Crystal & System & Theory & Harmonic frequency of the highest-energy normal mode [cm⁻¹] \\
\hline
[Ru(CH$_{2}$N$_{4}$)(OH)(H$_{2}$O)$_{4}$]²⁺ complex in water & octahedral, doublet, ligand bound by 1 ring N, protonated at ring N; ligand, in any protonation state: tetrazolate & B3LYP-D4/C-PCM with no outer waters & 3802 \\
[Ru(CN)(H$_{2}$O)$_{5}$]²⁺ complex in water & octahedral, doublet, ligand bound by 1 C; ligand, in any protonation state: cyanide & B3LYP-D4/C-PCM with no outer waters & 3800 \\
[Ru(NH$_{3}$)$_{6}$]²⁺ complex in water & singlet state, octahedral geometry & B3LYP-D4/C-PCM with no outer waters & 3530 \\
neutral complex [Y(HO$_{2}$)$_{3}$(H$_{2}$O)$_{3}$] in water & roughly capped square antiprismatic, singlet, ligand bound by 3 O and 3 OH, protonated at coordinated O ×3; ligand, in any protonation state: peroxide & B3LYP-D4/C-PCM with no outer waters & 3838 \\
neutral complex [SnCl(OH)$_{3}$(H$_{2}$O)$_{2}$] in water & geometry: distorted octahedral, multiplicity: 1 & B3LYP-D4/C-PCM with no outer waters & 3803 \\
[Ni(P$_{2}$O$_{7}$)(H$_{2}$O)$_{4}$]²⁻(aq) & octahedral, triplet, ligand bound by 2 phosphoryl O; ligand, in any protonation state: pyrophosphate & B3LYP-D4/C-PCM with no outer waters & 3826 \\
[AgI$_{3}$]²⁻(aq) & trigonal planar, singlet & B3LYP-D4/C-PCM with no outer waters & 118 \\
neutral complex [Zr(C$_{2}$O$_{4}$)(OH)$_{2}$(H$_{2}$O)$_{3}$] in water & pentagonal bipyramidal, singlet, ligand bound by 2 carboxyl O; ligand, in any protonation state: oxalate & B3LYP-D4/C-PCM with no outer waters & 3830 \\